Calculated properties

Calculations on tetragonal K2MnFCl4 (P4/mmm) with r2SCAN yield a DOS within ~0.2 eV of E_F of 0.277 states/eV per atom, a spin polarisation of the electronic states near the Fermi level of 100 % and a max. atomic spin moment m_s of 3.890 μB.
With PBE+U, we obtain for orthorhombic EuCrSb3 (Pbcm) a max. atomic spin moment m_s of 6.750 μB.